Simulation summary

r²SCAN predicts that TiSi₂ (Cmcm) (C49 structure, axes a < c < b, in tension along [100], other stresses relaxed) (remark: not checked against measurements; approximate; only a few wavevectors were tested) has an ideal strength (true stress, limited by elastic instability) of 22.7 GPa and a tensile engineering strain at first instability of 13.7 %.

r2SCAN+rVV10 predicts that SnS₂ (P3̄m1) (1T polytype, in tension along [10-10], other stresses relaxed) (remark: not checked against measurements; approximate; only a few wavevectors were tested) has a critical true stress σc (phonon instability occurs first) of 10.1 GPa and a tensile engineering strain at first instability of 12.5 %.

r²SCAN gives TaC (Fm3̄m) (in shear on (110) along [1-10], other stresses relaxed) (remark: not checked against measurements; approximate; only a few wavevectors were tested) a critical true stress σc (phonon instability occurs first) of 22.2 GPa and a shear strain (engineering) at the first loss of stability of 7.8 %.